LDA run on tetragonal (P42/nmc) ZrO2 with Nd on 6.25% of the cation sites and compensating vacancies on 1.56% of the O sites, clamped to the polar phase's (111) plane at 0% biaxial strain, in its own lowest orientation, one quasi-random Zr30Nd2O63 cell (remark: not checked against measurements) finished: shortest pseudocubic lattice parameter = 5.057 angstrom, intermediate pseudo-cubic cell parameter = 5.088 angstrom, longest pseudocubic lattice constant = 5.118 angstrom
ωB97M-V/SMD//B3LYP-D4 run on intermediate in the aqueous oxidation of the Si-Si bond of SiH(OH)-SiH2 in the ring SiH(OH)(SiH2)4 (a cluster model of amorphous silicon) by HO2⁻, 3 further explicit waters, etchant at 1 mol/L, multistep oxidation; at this point: adduct finished: bond order (Wiberg) of the Si–Si linkage to the departing fragment = 0.92, partial charge on the central Si from IAO population analysis = 0.80 e, charge of the departing Si atom in the intrinsic atomic orbital basis = 0.14 e